Calculated properties

## Nb at the bcc Mo Σ11 (113)[1-10] symmetric tilt boundary, one Mo atom replaced by solute per 0.99 nm² of GB, 2.7 Å from the boundary plane
r²SCAN results
remark: this method missed its lab check
energy change on moving the solute from a substitutional site in bulk Mo to the segregation site: -0.09 eV

## S at the Mo(110)/TiN(111) coincidence interface with Ti-terminated TiN, 0.98 nm² of interface per solute atom, surface cell ratio 14:13, relative rotation 0.8°, residual TiN strain 0.2% / -2.7%
r²SCAN results
remark: not checked against measurements; an idealized interface, with no sites tried inside the TiN
E<sub>seg</sub> at the most favorable segregation site, relative to a substitutional site in bulk Mo (negative if bound): -1.47 eV